Calculated properties

cubic RuCo2Si (Fm-3m), with the lattice vectors of Co2FeSi | MACE-MPA-0 (machine-learned potential) | C11: 247.6 GPa | C12: 391.5 GPa | C44: 49.75 GPa